Computed values

## conversion of adsorbed CHCHCHC(CH)CHC and adsorbed oxygen into adsorbed CCHCHC(CH)CHC and adsorbed OH on Ru(0001)
optB88-vdW//rev-vdW-DF2 results
remark: the same calculation in rev-vdW-DF2 missed its lab check
activation energy E_a (reference: reactants adsorbed separately): 1.59 eV

## the reaction CH3C(CH2)(CH3)NH2* + O* → CH3C(CH)(CH3)NH2* + OH* on Mo(110)
optB88-vdW//rev-vdW-DF2 results
remark: the same calculation in rev-vdW-DF2 missed its lab check
activation energy E_a (reference: reactants adsorbed separately): 1.46 eV